Relaxed structures from a DFT study of these cases:
- C on O's site with added H near the interface of amorphous Al2O3 on amorphous InGa3Zn2O8
- C on O's site near the interface of amorphous Al2O3 on amorphous InGa3Zn2O8

They can include metastable forms and reference structures, such as a clean host or a free molecule. Learned potentials proposed many of the starting structures, and made any amorphous part.

A periodic cell (Al52CGa30HIn10O157Zn20, charge +4, net moment 1 μB), relaxed in r2SCAN:
271
Lattice="11 0 0 0 11 0 0 0 25.3497" pbc="T T T"
O 7.856 9.36 0.185
O 0.272 9.864 0.33
Ga 8.269 4.039 0.359
O 5.434 7.137 0.365
In 2.491 3.849 0.545
Zn 7.541 0.275 0.666
Zn 3.603 0.582 0.666
Ga 9.563 9.068 0.934
Ga 5.484 5.231 0.954
Ga 3.383 7.318 1.029
O 8.924 5.565 1.144
O 5.904 3.194 1.21
O 3.643 5.441 1.22
O 1.481 7.701 1.204
In 10.977 6.181 1.279
O 8.943 2.869 1.614
O 3.045 2.198 1.68
O 3.291 10.024 1.733
O 0.361 0.959 1.813
Zn 10.885 2.822 1.754
Zn 1.437 9.657 1.937
O 6.243 0.343 2.139
O 8.975 10.546 2.104
O 0.794 4.427 2.31
O 9.857 7.792 2.337
Ga 6.034 2.073 2.631
O 5.997 5.551 2.756
Zn 8.281 6.425 2.789
O 3.954 7.771 2.791
O 7.197 8.02 2.91
Ga 10.261 0.327 3.194
Zn 8.688 3.619 3.345
Ga 5.631 7.299 3.423
In 7.288 10.014 3.414
Ga 2.836 1.969 3.467
Ga 3.878 9.825 3.454
O 0.383 9.803 3.626
O 0.964 6.704 3.845
O 4.647 2.555 3.86
Zn 4.787 4.584 3.892
O 7.249 2.419 3.986
Ga 10.715 8.047 3.958
Ga 1.284 4.807 4.059
O 2.915 0.308 4.152
O 9.957 1.876 4.249
O 8.732 5.244 4.289
Zn 2.793 7.13 4.348
O 5.459 9.706 4.375
O 1.753 2.942 4.549
O 3.126 5.215 4.716
O 8.688 10.666 4.871
O 3.028 8.873 5.086
Zn 1.648 10.279 5.116
O 5.287 7.199 5.246
Ga 8.296 1.49 5.255
Ga 5.52 2.439 5.548
O 5.92 4.269 5.611
O 10.023 7.96 5.63
Zn 10.765 2.875 5.744
O 0.518 4.705 5.802
Ga 4.738 8.856 6.005
O 6.651 1.114 6.154
In 7.841 4.978 6.176
Zn 4.862 5.815 6.449
O 8.747 2.886 6.525
In 2.457 3.903 6.515
Zn 10.709 6.295 6.565
In 9.027 9.491 6.621
O 4.059 2.481 6.724
O 0.574 10.334 6.668
O 4.588 10.442 7.021
O 7.018 9.059 7.151
O 0.965 2.445 7.317
O 9.136 5.796 7.527
O 1.213 7.083 7.511
Ga 6.386 10.785 7.497
Zn 1.65 0.636 7.571
Ga 0.811 8.811 7.742
O 3.634 5.14 7.817
O 6.326 5.867 7.793
O 4.272 8.006 7.848
O 8.644 0.192 7.993
Ga 4.447 1.913 8.414
In 8.044 2.234 8.469
O 10.065 8.971 8.5
Zn 2.814 6.81 8.559
O 6.139 1.249 8.739
Ga 3.889 9.766 8.669
O 3.133 0.74 8.847
In 6.234 7.775 8.828
O 2.057 9.448 8.897
Ga 0.298 2.725 9.029
Ga 5.297 4.873 9.032
Zn 8.834 5.232 9.3
O 9.629 3.299 9.498
O 7.085 4.055 9.5
O 5.586 9.733 9.542
O 0.177 0.905 9.61
Ga 9.586 10.879 9.62
O 4.471 3.278 9.687
O 1.529 3.941 9.665
Ga 9.527 7.978 9.957
O 7.819 7.316 10.126
Zn 1.81 0.032 10.232
O 5.055 6.273 10.226
Zn 6.382 0.225 10.534
O 8.28 1.011 10.504
H 7.133 3.925 10.47
O 10.089 6.323 10.567
O 2.286 6.905 10.641
Ga 2.938 3.259 10.672
O 9.896 9.55 10.979
In 0.829 5.369 11.131
O 2.971 9.892 11.24
O 2.432 1.69 11.451
In 9.281 2.534 11.617
Ga 3.939 6.208 11.643
Ga 2.219 8.394 11.822
Zn 8.261 6.399 11.91
O 8.258 4.411 12.007
O 3.014 4.607 11.967
O 0.129 3.507 12.079
O 5.466 0.67 12.151
Zn 3.669 0.213 12.43
Ga 1.117 1.64 12.779
Ga 9.994 9.333 12.819
O 10.359 1.072 12.869
O 5.597 5.325 12.945
O 3.554 7.553 12.89
O 8.463 8.159 12.963
O 0.714 8.492 12.971
O 5.209 3.148 13.206
O 0.695 5.809 13.248
C 6.008 4.136 13.321
O 2.058 0.206 13.566
Ga 6.314 1.268 13.635
O 7.998 2.146 13.609
Zn 3.401 3.919 13.755
Al 8.027 4.056 13.765
Al 0.317 4.194 13.781
O 1.618 2.935 14.028
Al 0.783 7.226 14.248
Ga 7.305 8.885 14.216
O 7.765 5.85 14.322
O 9.691 4.11 14.41
O 6.778 10.582 14.423
O 9.68 10.108 14.483
Ga 9.495 1.065 14.6
Al 5.965 6.038 14.722
Al 3.784 7.665 14.702
O 5.74 7.835 14.74
O 4.177 5.797 14.929
O 3.523 9.463 15.165
Al 2.174 10.637 15.186
O 2.153 7.043 15.288
O 10.387 7.575 15.255
O 5.467 1.453 15.377
Al 8.867 6.712 15.444
O 10.694 2.12 15.794
O 3.281 3.61 15.779
O 0.852 4.496 15.798
Al 1.471 2.723 15.893
O 8.013 8.236 15.912
Al 2.684 5.415 15.973
Al 10.136 9.222 16.01
O 0.841 9.851 16.04
O 8.419 0.674 16.085
O 2.551 1.199 16.078
Al 6.663 0.277 16.181
Al 4.128 2.142 16.239
Al 9.983 3.888 16.188
O 7.979 3.314 16.314
O 6.411 6.003 16.497
O 9.177 5.511 16.683
Al 6.283 7.89 16.764
Al 4.172 9.485 16.829
O 5.886 9.824 16.907
O 4.332 7.742 17.029
Al 7.548 4.816 17.068
Al 8.394 1.892 17.408
O 2.834 5.538 17.721
O 2.969 10.313 17.719
O 6.762 1.309 17.783
Al 1.224 9.66 17.808
O 1.496 2.773 17.859
O 10.266 9.186 17.931
O 4.204 1.943 17.985
O 9.856 3.344 18.004
Al 2.605 1.072 18.261
O 1.576 7.969 18.256
O 6.806 7.983 18.442
O 0.88 0.318 18.461
O 9.395 0.957 18.541
Al 1.661 4.486 18.537
O 0.262 5.54 18.539
Al 3.26 7.241 18.451
Al 10.9 1.93 18.585
O 7.694 4.88 18.803
Al 5.587 1.522 19.044
Al 9.59 4.979 18.956
Al 10.978 7.304 18.957
O 9.22 6.837 19.177
Al 9.468 10.326 19.208
Al 7.484 6.646 19.329
O 4.436 8.733 19.52
Al 6.187 9.385 19.458
O 5.351 10.982 19.831
O 7.896 10 19.888
O 2.812 0.841 20.014
O 3.539 6.516 20.038
O 0.366 1.952 20.271
O 6.247 2.68 20.298
O 1.975 4.168 20.264
O 6.07 6.146 20.267
Al 1.077 0.176 20.425
O 1.987 9.568 20.499
Al 3.695 10.272 20.5
O 9.867 4.667 20.664
O 0.356 7.326 20.677
O 10.429 10.355 20.676
Al 6.071 4.468 20.82
Al 4.901 7.467 20.942
Al 2.975 5.342 21.14
O 6.351 8.585 21.166
Al 1.283 2.903 21.361
O 4.402 4.358 21.542
Al 0.121 5.763 21.611
Al 1.748 8.118 21.605
Al 7.674 9.634 21.646
Al 6.895 1.821 21.781
O 3.562 8.283 21.965
O 8.537 2.374 22.122
O 7.299 4.75 22.121
O 1.017 0.386 22.221
Al 9.054 4.235 22.202
O 1.832 6.16 22.171
O 3.961 10.919 22.326
O 6.886 0.106 22.367
O 2.632 2.417 22.449
O 0.312 3.897 22.455
Al 10.637 10.213 22.528
O 9.079 9.105 22.616
Al 4.143 3.199 22.833
O 9.778 5.997 22.774
O 5.152 6.571 22.833
O 5.728 2.444 22.929
Al 2.51 0.694 23.005
O 0.786 8.827 23.032
Al 6.622 5.802 23.405
Al 5.378 10.819 23.39
Al 9.288 7.518 23.509
Al 4.238 7.926 23.539
Al 8.961 1.853 23.775
O 7.604 7.162 23.945
O 10.104 0.528 23.969
O 5.495 9.151 23.972
O 9.35 3.665 24.111
Al 0.141 3.94 24.184
O 4.13 3.469 24.549
O 2.904 7.988 24.65
O 2.159 0.421 24.675
O 5.141 0.802 24.84
O 7.565 1.836 24.839
Al 5.775 2.517 24.834
O 6.658 4.678 24.821
Al 1.074 8.389 24.791
O 0.989 5.172 25.036
O 10.291 7.708 24.962
Al 6.634 8.238 25.002
O 0.626 2.557 25.148
Al 0.498 0.693 25.304

A periodic cell (Al52CGa30HIn10O157Zn20, charge +7), relaxed in r2SCAN:
271
Lattice="11 0 0 0 11 0 0 0 25.3497" pbc="T T T"
O 7.84 9.371 0.179
Ga 8.259 3.975 0.34
O 0.296 9.867 0.341
O 5.46 7.089 0.363
In 2.504 3.827 0.516
Zn 7.415 0.268 0.616
Zn 3.66 0.631 0.714
Ga 9.557 9.108 0.908
Ga 5.507 5.205 0.955
Ga 3.372 7.235 1.001
O 8.851 5.548 1.103
O 5.93 3.215 1.233
O 3.658 5.39 1.228
In 10.906 6.185 1.212
O 1.478 7.678 1.196
O 8.97 2.873 1.645
O 3.051 2.239 1.744
Zn 10.912 2.88 1.735
O 0.379 1.017 1.803
Zn 1.481 9.575 1.918
O 3.197 10.338 2.061
O 8.961 10.561 2.102
O 6.229 0.394 2.175
O 0.712 4.516 2.345
O 9.806 7.785 2.289
Ga 6.032 2.12 2.67
Zn 8.207 6.435 2.723
O 3.921 7.801 2.714
O 5.985 5.555 2.771
O 7.153 8.056 2.894
Ga 10.252 0.392 3.119
Zn 8.691 3.672 3.327
Ga 5.576 7.321 3.34
In 7.285 10.039 3.385
Ga 2.797 2.015 3.516
O 0.313 9.813 3.551
Ga 3.869 10.09 3.702
O 4.629 2.586 3.906
Zn 4.741 4.624 3.9
O 0.943 6.8 3.933
Ga 10.624 8.068 3.903
O 7.226 2.495 4.038
Ga 1.233 4.909 4.071
O 9.948 1.867 4.258
O 8.712 5.302 4.265
Zn 2.801 7.224 4.275
O 1.723 3.055 4.547
O 5.498 9.878 4.463
O 2.866 0.525 4.599
O 3.111 5.301 4.757
O 8.582 10.717 4.927
Zn 1.496 10.13 5.005
O 3.072 8.944 5.079
O 5.301 7.253 5.185
Ga 8.283 1.547 5.256
Ga 5.481 2.49 5.59
O 9.956 8.076 5.589
Zn 10.867 2.843 5.682
O 5.858 4.311 5.683
O 0.463 4.762 5.821
Ga 4.858 8.899 6.015
In 7.807 5.02 6.117
O 6.661 1.274 6.318
Zn 4.816 5.921 6.427
O 8.774 2.948 6.513
In 2.41 4.055 6.536
Zn 10.653 6.393 6.475
In 8.868 9.494 6.6
O 0.855 10.605 6.699
Zn 2.469 0.86 6.769
O 3.966 2.474 6.775
O 4.511 10.546 6.982
O 6.851 9.105 7.055
O 1.094 2.447 7.244
O 1.126 7.256 7.365
O 9.052 5.952 7.455
Ga 0.843 9.025 7.611
Ga 6.31 10.85 7.58
O 3.588 5.257 7.846
O 6.275 5.939 7.789
O 4.294 8.059 7.801
O 8.476 0.164 8.062
In 7.975 2.256 8.358
Zn 2.697 6.99 8.408
O 10.081 9.128 8.411
Ga 4.407 1.987 8.52
Ga 3.85 9.829 8.623
O 3.118 0.745 8.813
O 6.09 1.338 8.838
In 6.221 7.824 8.793
Ga 0.336 2.645 8.894
O 2.102 9.29 8.896
Ga 5.25 4.952 9.009
Zn 8.923 5.161 9.14
O 9.635 3.276 9.374
O 7.077 4.078 9.385
O 5.595 9.816 9.425
Ga 9.521 10.893 9.636
O 4.412 3.381 9.731
O 1.438 3.934 9.675
O 0.034 0.992 9.753
Ga 9.615 8.043 9.812
Zn 1.671 0.013 9.961
O 7.853 7.591 10.05
H 7.108 3.923 10.346
O 5.146 6.283 10.318
O 10.064 6.347 10.424
Zn 6.359 0.243 10.545
O 8.233 1.014 10.576
O 2.125 6.92 10.576
Ga 2.854 3.301 10.694
O 10.011 9.552 10.952
In 0.73 5.341 11.155
O 2.693 9.948 11.181
Ga 3.746 6.324 11.427
O 2.346 1.736 11.459
In 9.344 2.557 11.462
Zn 8.316 6.574 11.674
Ga 2.063 8.425 11.766
O 8.321 4.535 11.873
O 3 4.694 11.947
O 5.261 0.245 12.11
O 0.099 3.484 12.116
Zn 3.401 0.233 12.339
O 3.504 7.615 12.739
Ga 1.025 1.676 12.79
Ga 10.032 9.307 12.815
O 8.505 8.204 12.879
O 10.188 1.164 12.985
O 0.682 8.396 13.018
O 6.962 2.302 13.254
O 4.804 2.837 13.275
O 0.506 5.755 13.278
C 6.001 3.135 13.437
O 1.873 0.189 13.59
Al 8.209 4.472 13.594
Ga 5.936 0.674 13.676
Zn 3.315 4.046 13.765
Al 0.259 4.136 13.9
O 6.392 4.31 13.851
O 1.627 2.943 14.042
Ga 7.352 8.698 14.216
O 7.907 6.055 14.294
Al 0.814 7.128 14.304
O 9.563 3.789 14.379
Al 3.86 7.689 14.494
O 6.939 10.426 14.469
O 5.761 7.722 14.551
O 9.855 9.993 14.568
O 4.305 5.736 14.679
Ga 9.775 0.863 14.801
Al 6.069 5.947 14.767
O 3.585 9.454 15.086
O 2.298 6.939 15.199
Al 2.223 10.65 15.199
O 5.409 1.23 15.41
O 10.486 7.504 15.403
Al 8.938 6.722 15.604
O 3.316 3.671 15.828
O 0.61 4.374 15.756
O 10.783 1.972 15.916
Al 1.489 2.748 15.939
O 8.43 0.711 16.038
O 2.591 1.225 16.041
Al 3.093 5.516 16.044
O 7.981 8.167 15.955
Al 10.353 9.155 16.106
O 0.992 9.805 16.128
Al 6.727 0.186 16.238
Al 4.138 2.125 16.247
Al 9.91 3.754 16.224
O 7.933 3.222 16.445
O 6.424 5.929 16.508
O 9.145 5.4 16.688
Al 4.211 9.417 16.774
Al 6.323 7.84 16.853
O 5.93 9.712 16.873
O 4.389 7.658 16.986
Al 7.533 4.736 17.16
Al 8.401 1.818 17.486
O 3.083 10.316 17.696
O 6.796 1.146 17.829
O 2.955 5.535 17.77
O 1.558 2.777 17.872
Al 1.372 9.635 17.923
O 4.264 1.936 17.992
O 9.87 3.274 18.044
O 10.365 9.119 17.986
Al 2.68 1.06 18.312
O 1.677 7.919 18.261
O 0.971 0.307 18.474
O 9.465 0.861 18.518
O 0.316 5.503 18.509
Al 3.37 7.269 18.544
O 6.867 7.929 18.497
Al 10.955 1.884 18.582
Al 1.738 4.485 18.55
O 7.722 4.837 18.878
Al 0.045 7.265 18.945
Al 9.652 4.931 18.971
Al 5.607 1.443 19.081
O 9.277 6.787 19.142
Al 9.514 10.258 19.249
Al 7.553 6.605 19.401
O 4.474 8.649 19.478
Al 6.222 9.329 19.499
O 7.933 9.954 19.913
O 5.368 10.904 19.874
O 2.88 0.808 20.055
O 3.577 6.492 20.11
O 0.412 1.927 20.277
O 6.28 2.624 20.299
O 2.016 4.169 20.282
O 6.106 6.118 20.292
O 2.002 9.535 20.431
Al 1.12 0.169 20.452
Al 3.727 10.211 20.58
O 9.907 4.648 20.678
O 0.395 7.289 20.667
O 10.474 10.34 20.702
Al 6.109 4.425 20.808
Al 4.947 7.415 20.991
Al 3.013 5.316 21.198
O 6.372 8.56 21.195
Al 1.313 2.901 21.361
O 4.449 4.324 21.563
Al 0.163 5.744 21.633
Al 1.769 8.097 21.594
Al 7.698 9.614 21.677
Al 6.934 1.793 21.795
O 3.599 8.369 21.935
O 8.569 2.362 22.127
O 7.313 4.728 22.125
O 1.069 0.338 22.246
Al 9.068 4.231 22.208
O 1.876 6.18 22.203
O 6.93 0.086 22.399
O 3.996 10.932 22.383
O 2.645 2.401 22.459
O 0.373 3.915 22.456
Al 10.666 10.196 22.546
O 9.107 9.089 22.631
Al 4.172 3.147 22.83
O 9.8 5.982 22.778
O 5.133 6.59 22.818
O 5.747 2.382 22.942
Al 2.539 0.692 23.047
O 0.815 8.806 23.026
Al 6.604 5.785 23.394
Al 5.421 10.833 23.428
Al 9.289 7.497 23.504
Al 4.239 7.971 23.526
Al 9.001 1.847 23.778
O 7.601 7.14 23.932
O 10.146 0.528 23.982
O 5.507 9.154 23.999
O 9.389 3.658 24.107
Al 0.17 3.95 24.175
O 4.14 3.413 24.551
O 2.218 0.424 24.73
O 2.923 8.007 24.663
Al 5.813 2.55 24.837
O 6.631 4.62 24.782
Al 1.079 8.381 24.78
O 5.239 0.787 24.919
O 7.611 1.891 24.864
O 1.005 5.184 25.041
O 10.29 7.718 24.954
Al 6.644 8.211 25.004
O 0.682 2.574 25.141
Al 0.537 0.702 25.317

A periodic cell (Al52CGa30HIn10O157Zn20, charge +6, net moment 1 μB), relaxed in r2SCAN:
271
Lattice="11 0 0 0 11 0 0 0 25.3497" pbc="T T T"
O 7.849 9.374 0.187
Ga 8.273 4.027 0.342
O 0.272 9.876 0.329
O 5.44 7.127 0.357
In 2.5 3.855 0.524
Zn 7.503 0.286 0.652
Zn 3.614 0.608 0.66
Ga 5.49 5.232 0.941
Ga 9.558 9.094 0.924
Ga 3.379 7.304 1.012
O 8.906 5.564 1.136
O 5.901 3.213 1.21
O 3.647 5.433 1.241
O 1.481 7.705 1.211
In 10.959 6.195 1.265
O 8.944 2.881 1.629
O 3.036 2.219 1.687
Zn 10.885 2.851 1.734
O 0.368 0.987 1.805
O 3.262 10.081 1.757
Zn 1.424 9.649 1.939
O 6.22 0.362 2.143
O 8.956 10.564 2.115
O 0.762 4.456 2.33
O 9.832 7.81 2.328
Ga 6 2.09 2.626
O 5.983 5.556 2.756
Zn 8.258 6.455 2.752
O 3.94 7.793 2.764
O 7.166 8.04 2.912
Ga 10.257 0.364 3.158
Zn 8.638 3.68 3.313
Ga 5.604 7.301 3.399
In 7.254 10.027 3.403
Ga 2.787 1.982 3.463
Ga 3.847 9.892 3.463
O 0.343 9.826 3.626
Zn 4.71 4.597 3.823
O 4.607 2.571 3.855
O 0.896 6.724 3.886
O 7.209 2.462 3.986
Ga 10.658 8.081 3.96
Ga 1.235 4.831 4.074
O 2.862 0.344 4.199
O 9.948 1.861 4.27
O 8.699 5.287 4.28
Zn 2.741 7.156 4.25
O 5.418 9.779 4.398
O 1.726 2.965 4.57
O 3.093 5.249 4.716
O 8.582 10.69 4.907
O 2.96 8.885 5.042
Zn 1.584 10.29 5.124
Ga 8.27 1.527 5.216
O 5.267 7.244 5.226
Ga 5.476 2.49 5.532
O 5.852 4.313 5.588
O 9.969 8.01 5.641
Zn 10.697 2.909 5.771
O 0.48 4.719 5.824
Ga 4.637 8.869 5.96
In 7.75 5.036 6.129
O 6.637 1.222 6.212
Zn 4.748 5.842 6.369
O 8.713 2.936 6.486
In 2.405 3.872 6.501
Zn 10.629 6.315 6.523
In 9 9.555 6.634
O 4.04 2.502 6.742
O 0.512 10.329 6.691
O 4.497 10.45 6.999
O 6.996 9.138 7.196
O 0.891 2.473 7.385
Ga 6.272 10.819 7.411
O 9.039 5.836 7.484
Zn 1.547 0.653 7.598
O 1.069 7.084 7.582
O 6.225 5.943 7.726
O 3.556 5.151 7.786
O 4.161 8.026 7.793
Ga 0.715 8.821 7.788
O 8.721 0.253 8.001
Ga 4.401 1.904 8.429
In 7.979 2.192 8.363
Zn 2.729 6.819 8.487
O 9.968 8.999 8.557
In 6.134 7.816 8.746
Ga 3.796 9.774 8.655
O 3.066 0.741 8.835
O 6.085 1.187 8.754
Ga 5.21 4.889 8.929
O 1.977 9.444 8.931
Ga 0.232 2.705 9.117
O 6.999 3.994 9.247
Zn 8.84 5.107 9.198
O 9.513 3.209 9.521
O 5.427 9.681 9.593
Ga 9.565 10.837 9.648
O 0.14 0.888 9.672
O 4.405 3.296 9.66
O 1.465 3.918 9.776
Ga 9.427 7.955 9.992
H 6.964 3.789 10.212
O 5.043 6.266 10.182
O 7.649 7.549 10.175
Zn 1.787 0.044 10.26
O 9.957 6.26 10.385
Zn 6.322 0.142 10.524
O 8.226 0.87 10.58
O 2.217 6.88 10.643
Ga 2.927 3.262 10.737
O 9.897 9.489 11.031
In 0.676 5.417 11.078
O 2.927 9.887 11.256
O 2.41 1.674 11.48
Ga 3.867 6.229 11.546
In 9.13 2.401 11.697
O 7.46 4.034 11.829
Ga 2.189 8.387 11.83
Zn 7.39 6.786 11.889
O 10.779 3.644 12.001
O 3.172 4.575 12.027
O 5.474 0.682 12.165
Zn 3.718 0.132 12.457
C 6.562 4.239 12.787
O 6.068 5.565 12.807
O 3.588 7.557 12.834
O 10.416 1.058 12.924
Ga 1.199 1.496 12.874
Ga 9.976 9.237 12.857
O 8.379 8.138 13.019
O 0.704 8.423 12.987
O 5.626 3.313 13.105
O 0.728 5.761 13.216
O 2.127 0.098 13.615
Ga 6.36 1.318 13.609
Al 0.286 4.131 13.625
O 8.1 2.14 13.695
Zn 3.847 4.027 13.755
O 1.566 2.94 13.959
Al 0.849 7.15 14.254
Ga 7.345 8.938 14.317
O 6.855 10.639 14.422
Al 8.104 3.807 14.473
O 7.861 5.664 14.507
O 9.735 10.037 14.533
O 9.835 4.056 14.58
Al 3.876 7.654 14.638
Ga 9.672 1 14.69
Al 6.083 6.042 14.714
O 5.812 7.825 14.696
O 4.317 5.746 14.835
O 2.271 6.976 15.232
O 3.614 9.421 15.159
O 5.538 1.494 15.34
O 10.465 7.496 15.291
Al 2.266 10.585 15.258
Al 8.931 6.675 15.515
O 3.389 3.581 15.673
Al 1.593 2.7 15.819
O 10.847 2.07 15.872
O 1.045 4.503 15.916
O 8.08 8.204 15.95
O 2.646 1.194 16.038
Al 2.792 5.374 15.966
O 8.477 0.758 16.078
Al 10.239 9.148 16.053
O 0.918 9.795 16.071
Al 6.725 0.318 16.174
Al 4.207 2.131 16.235
O 7.733 3.37 16.203
Al 10.344 4.016 16.32
O 6.447 6.051 16.538
O 9.243 5.462 16.759
Al 6.344 7.888 16.821
Al 4.254 9.461 16.832
O 5.965 9.829 16.87
O 4.416 7.725 17.04
Al 7.557 4.849 17.11
Al 8.455 1.923 17.43
O 2.95 5.506 17.718
O 3.029 10.311 17.672
O 6.817 1.338 17.78
O 1.568 2.752 17.859
O 9.809 3.287 17.944
Al 1.306 9.622 17.858
O 4.26 1.937 17.977
O 10.333 9.132 17.958
O 1.645 7.913 18.236
Al 2.662 1.069 18.271
O 0.943 0.293 18.448
O 9.447 0.916 18.517
Al 10.963 1.876 18.536
Al 1.75 4.468 18.53
O 0.294 5.47 18.496
Al 3.341 7.221 18.462
O 6.878 8.004 18.483
O 7.719 4.86 18.834
Al 0.033 7.267 18.941
Al 9.608 4.97 18.976
Al 5.635 1.518 19.052
O 9.267 6.809 19.175
Al 9.504 10.3 19.222
Al 7.529 6.653 19.371
O 4.483 8.727 19.512
Al 6.232 9.387 19.499
O 5.392 10.979 19.836
O 7.934 10.009 19.918
O 2.859 0.82 20.015
O 3.574 6.519 20.06
O 0.406 1.949 20.234
O 6.279 2.679 20.3
O 2.009 4.18 20.268
O 6.1 6.149 20.27
Al 1.113 0.17 20.419
O 2.008 9.548 20.449
Al 3.729 10.25 20.523
O 9.898 4.643 20.666
O 0.407 7.284 20.655
O 10.471 10.345 20.676
Al 6.096 4.465 20.816
Al 4.936 7.463 20.963
Al 3.007 5.345 21.16
O 6.384 8.587 21.19
Al 1.304 2.903 21.345
O 4.434 4.358 21.544
Al 0.164 5.745 21.627
Al 1.773 8.111 21.593
Al 7.703 9.642 21.675
Al 6.917 1.82 21.787
O 3.587 8.327 21.951
O 8.556 2.38 22.121
O 7.316 4.759 22.119
O 1.05 0.38 22.209
Al 9.063 4.24 22.202
O 1.872 6.173 22.192
O 3.988 10.929 22.336
O 6.914 0.111 22.391
O 2.652 2.417 22.436
O 0.357 3.909 22.452
Al 10.666 10.214 22.526
O 9.109 9.108 22.627
Al 4.161 3.193 22.824
O 9.8 5.997 22.765
O 5.157 6.591 22.819
O 5.744 2.44 22.931
Al 2.533 0.702 23.004
O 0.809 8.824 23.021
Al 6.625 5.81 23.398
Al 5.4 10.831 23.404
Al 9.302 7.514 23.506
Al 4.242 7.949 23.533
Al 8.981 1.858 23.772
O 7.614 7.164 23.942
O 10.13 0.54 23.962
O 5.5 9.161 23.985
O 9.371 3.673 24.104
Al 0.159 3.954 24.176
O 4.138 3.474 24.541
O 2.908 7.991 24.648
O 2.175 0.432 24.674
Al 5.792 2.541 24.827
O 6.657 4.669 24.805
Al 1.078 8.395 24.785
O 5.176 0.813 24.861
O 7.59 1.87 24.851
O 0.995 5.185 25.044
O 10.298 7.715 24.962
Al 6.64 8.237 25
O 0.644 2.573 25.145
Al 0.513 0.706 25.296
